First-principles data

1. YZn12 [I4/mmm, No. 139]: r²SCAN unscreened plasma frequency 5.85 eV, r.m.s. Fermi speed 10.8 ×10⁵ m/s, ρ·λ 16.1 ×10⁻¹⁶ Ω m², ω_p,min 5.13 eV, max. plasma freq. 7.09 eV, product of bulk resistivity and mean free path (ρ_0λ) along the optimal axis 11.2 ×10⁻¹⁶ Ω m²
2. FePtSb2Zr2 [I-42d, No. 122]: r²SCAN NN Fe–Sb separation 2.64 Å, NN Zr–Fe separation 2.66 Å, NN Zr–Pt separation 2.74 Å
3. Sr2Mn2CmO7 [I4mm, No. 107]: r2SCAN+U E_f -2.80 eV atom⁻¹
4. La5InSe8 [I-4]: r2SCAN+rVV10 E_hull 16 meV per atom, E_coh 5.38 eV atom⁻¹, theoretical density 6.33 g cm⁻³
5. Cu2Au4Ga [I4/mmm]: r²SCAN mean ε2 over 800–2500 nm (interband only, no Drude term) 39
6. BaCaZn2Sn2 [P-3m1]: r²SCAN elastic tensor component C11 112 GPa, elastic tensor component C12 24.4 GPa, elastic tensor component C13 24.0 GPa, elastic tensor component C33 43.2 GPa, elastic tensor component C44 31.9 GPa, elastic tensor component C14 7.5 GPa
7. Mg8GaSn2 [C2/m]: r²SCAN reflectance at 450 nm 75 %, reflectance at 550 nm 71 %, reflectance at 633 nm 70 %, reflectance at 650 nm 70 %
8. Ca5GaAl4Si5 [P-6m2]: r²SCAN ħω_p (intraband, unscreened) 3.60 eV, smallest principal value of unscreened ħω_p 2.35 eV, lowest plasmon excitation energy 13.84 eV, solar absorptance α_s (opaque) 55 %, daylight transmittance of a 10 nm film 40 %, spectral width of the hyperbolic regime 0.00 eV
9. TlMgAlCl6 [P312]: r2SCAN with spin–orbit coupling spin splitting of the valence band 4 meV, spin splitting Δ_CB 270 meV
10. In3Al5O12 [Ia-3d]: r²SCAN main component V_zz of the EFG tensor at In -7.01 ×10²¹ V/m², asymmetry parameter of the electric field gradient at In 0.79, abs(C_Q) for In 131 MHz, highest-frequency In NQR line 20.6 MHz, main component V_zz of the EFG tensor at O 0.51 ×10²¹ V/m², asymmetry parameter of the electric field gradient at O 0.85
11. SrTaO2N [Pmc21]: r²SCAN modulus of rigidity 96.6 GPa, E 243 GPa, Poisson's coefficient ν 0.26, theoretical density 7.89 g cm⁻³, bulk modulus of elasticity 162 GPa, universal anisotropy 0.21
12. Co3Fe2 [R-3m, No. 166]: r²SCAN magnetization M 2.27 μB/atom
13. BaO8Sr2V2 [R-3m, No. 166]: r2SCAN with spin–orbit coupling spin splitting of the valence band 0.00 meV, α (VB spin splitting) 0.00 eV Å, spin splitting Δ_CB 0.00 meV, CB spin-splitting coefficient α 0.00 eV Å
14. antifluorite potassium hexachloropalladate: r²SCAN ∂E_g/∂p -103 meV/GPa, calculated bandgap volume deformation potential α_V 1.83 eV, calculated direct-gap volume deformation potential a_V 1.77 eV, bulk modulus of elasticity 17.7 GPa
15. AgCu2Mg3Y3 [P-62m, No. 189]: r²SCAN (remark: metallic, and in good metals electrons carry most of the heat) Pugh's ratio B/G 2.96, longitudinal elastic wave velocity (v_l) 4.34 km s⁻¹, shear wave velocity 2.10 km s⁻¹, mean acoustic wave velocity 2.36 km s⁻¹, T_Debye 250 K, minimum lattice thermal conductivity κ_min 0.60 W/m-K
16. C13H17BrO5S [P21, No. 4]: r2SCAN+rVV10 number of electrons in occupied 3p states per S atom 1.5, sulfur 3p band centre (filled states only, valence band top at zero) -6.87 eV, number of electrons in occupied 4p states per Br atom 5.2, bromine 4p band centre (filled states only, valence band top at zero) -0.84 eV
17. CsReBrCl3 [Ama2]: r2SCAN+rVV10 c-axis electron effective mass 24 mₑ, electron effective mass m_e* along the a direction 33 mₑ
18. CAS2 [P-3c1, No. 165]: r2SCAN shifted to the HSE06 gap optical absorption edge at 1 μm⁻¹ (direct transitions only) 7.44 eV, calculated onset–gap separation (E_onset − E_gap) 0.80 eV, optical absorption edge at 10 μm⁻¹ (direct transitions only) 8.34 eV, 589 nm absorption coefficient due to k-conserving transitions 0.00 per μm, ideal solar conversion efficiency of a 0.5 micron thick PV cell without phonon-assisted absorption 0.0 %
19. Ir2Sc3Si4 [C2/m, No. 12]: r²SCAN unscreened plasma frequency 2.82 eV, r.m.s. Fermi speed 3.26 ×10⁵ m/s, ρ·λ 21.8 ×10⁻¹⁶ Ω m², ω_p,min 1.95 eV, max. plasma freq. 3.29 eV, product of bulk resistivity and mean free path (ρ_0λ) along the optimal axis 17.5 ×10⁻¹⁶ Ω m²
20. RbSe3YZn [Cmcm, No. 63]: r2SCAN+rVV10 main component V_zz of the EFG tensor at Rb 1.32 ×10²¹ V/m², asymmetry parameter of the electric field gradient at Rb 0.48, abs(C_Q) for Rb 4.25 MHz, highest-frequency Rb NQR line 2.20 MHz, main component V_zz of the EFG tensor at Y 3.47 ×10²¹ V/m², asymmetry parameter of the electric field gradient at Y 0.17
21. DyGeMn [Pnma, No. 62]: r²SCAN NN Mn–Ge separation 2.60 Å, NN Dy–Ge separation 2.98 Å
22. CuFeO [P4/nmm, No. 129]: r²SCAN main component V_zz of the EFG tensor at O 2.42 ×10²¹ V/m², asymmetry parameter of the electric field gradient at O 0.00, abs(C_Q) for O 1.50 MHz, highest-frequency O NQR line 0.449 MHz
23. S6Sn2Tl3U [C2/m, No. 12]: HSE calculated energy band gap 1.68 eV
24. Co5Fe3 [I4mm, No. 107]: r²SCAN reflectance at 450 nm 51 %, reflectance at 550 nm 53 %, reflectance at 633 nm 56 %, reflectance at 650 nm 56 %